First-principles data

r²SCAN gives KLaSiO4 (Pnma) a formation energy of -3.2 eV/atom.
r²SCAN gives Ta (Pmma) a formation energy of 0.0 eV/atom.